Crystal, System, Method, Remark, Lower limit of log10 of the uptake rate on Ru(0001) over that on SiO2 (250 °C), Lower limit of log10 of the uptake rate on Ru(0001) over that on SiO2 (350 °C), Upper limit of log10 of the uptake rate on Ru(0001) over that on SiO2 (250 °C), Upper limit of log10 of the uptake rate on Ru(0001) over that on SiO2 (350 °C)
bare Ru(0001) versus amorphous SiO2 with 4.1 OH per nm², "initial uptake of tricarbonyl(trimethylenemethane)ruthenium after the inhibitor 3-hexyne (100 Pa; a layer with a one-molecule gap in each cell wherever it stays), precursor at 10 Pa", transition-state theory on optB88-vdW//r2SCAN+rVV10 (no better than guessing on published processes), "r2SCAN+rVV10 missed its lab check on sticking probabilities; first steps on ideal surfaces, not a film's selectivity; one patch of a glass that a learned potential made; the limits are for a further step that takes 1 s or no time; the reference surface relaxed to a lower form; the slab has a lower form; this approach missed its lab check on selectivity; uptake on Ru(0001) is rough", -8.5, -7.1, -6.3, -3.2